Computed values

Compound & Case & Method & Remark & Absolute IR intensity A per cell (E-field perpendicular to the surface) [km/mol] \\
\hline
bare Ru(0001) & band of the scissor of NH2 bonded to N and Ru (one mode per cell) at the reacting site after the step N2H4 → NHNH2* + H* (N2H4 dissociates at a bond to H), 1.0 nm² cell & r2SCAN+rVV10 & not checked against measurements; the product may have lower forms & 18 \\
bare silicon (001) surface with a 2×1 reconstruction & band of the rock of SiH2 bonded to Si (mixed with the wag of SiH2 bonded to Si; one mode per cell) at the reacting site after the step Si2H6(g) → Si2H5* + H* (at the two atoms of one dimer (bare Si and bare Si)), cell area 2.4 nm² & rev-vdW-DF2 & not checked against measurements; the product may have lower forms & 14 \\
α-cristobalite SiO2(101) surface with 4.9 NH2/nm² & band of the antisymmetric C-H stretch of CH3 bonded to N (the higher in wavenumber of 2 such; 2 modes per cell) at the reacting site after the step N-H* + Hf(NEtMe)4 → N-Hf(NEtMe)3* + HNEtMe, cell area 1.6 nm² & r2SCAN+rVV10 & not checked against measurements; one of several forms of this termination; the product may have lower forms & 1.6 \\
H-terminated Ge(110) (apart from the reaction site) & band of the bend of GeH bonded to three Ge (the lower in wavenumber of 2 such; one mode per cell) at the reacting site after the step GeH3* → GeH* + H2(g) (at two bonded surface atoms (Ge-GeH3 and Ge-H)), cell area 1.4 nm² & PBEsol & not checked against measurements; the product may have lower forms & 1.7 \\